## YPt2Cu2 in I4/mmm, (100) surface, 5.6 Å film
r²SCAN results
remark: doubtful
D(E) averaged from about 0.2 eV below to about 0.2 eV above EF: 0.299 states/eV per atom

## HfTaW₂Si₂(110) surface in Fmm2, 8.7 Å film
HSE results
D(E) averaged from about 0.2 eV below to about 0.2 eV above EF: 0.546 states/eV per atom

## HfZr₂N(112̄0) surface in R3̄m, 4.8 Å film
GGA-PBEsol results
D(E) averaged from about 0.2 eV below to about 0.2 eV above EF: 1.034 states/eV per atom

## SrMgAg, (100) film, about 9 Å thick (on the ordered crystal's own axes), with Cd for the outermost Ag
HSE12+SOC results
D(E) averaged from about 0.2 eV below to about 0.2 eV above EF: 0.614 states/eV per atom

## Au₆AgIn₂, (100)-cut slab, about 9 Å thick
HSEsol results
D(E) averaged from about 0.2 eV below to about 0.2 eV above EF: 0.268 states/eV per atom

## Ba₈Au₂P(100) surface in C2/m, 13.2 Å film
r²SCAN results
D(E) averaged from about 0.2 eV below to about 0.2 eV above EF: 0.855 states/eV per atom

## Ru₂Co₃, (001)-cut slab, about 13 Å thick ({110} on the underlying cubic axes), with Pd for the outermost Ru
r²SCAN results
D(E) averaged from about 0.2 eV below to about 0.2 eV above EF: 0.921 states/eV per atom
degree of spin polarisation around EF: -58.26 %
maximum site-projected spin moment: 2.128 μ_B

## Zr₄Sn₂CN in P3̄m1
r2SCAN+rVV10+SOC results
D(E) averaged from about 0.2 eV below to about 0.2 eV above EF: 0.386 states/eV per atom

## VPdAu in I4mm, (110) surface, 3.9 Å film
HSEsol results
D(E) averaged from about 0.2 eV below to about 0.2 eV above EF: 0.351 states/eV per atom
degree of spin polarisation around EF: 23.17 %

## Tc₂P₃(100) surface in C2/m, 15.3 Å film
vdW-DF2 results
D(E) averaged from about 0.2 eV below to about 0.2 eV above EF: 0.447 states/eV per atom

## Sc₂SbS(112̄0) surface in R3m, 9.3 Å film
r2SCAN+SOC results
D(E) averaged from about 0.2 eV below to about 0.2 eV above EF: 0.327 states/eV per atom

## TiRuP(101̄0) surface in P6̄2m, 16.1 Å film
HSE results
D(E) averaged from about 0.2 eV below to about 0.2 eV above EF: 0.439 states/eV per atom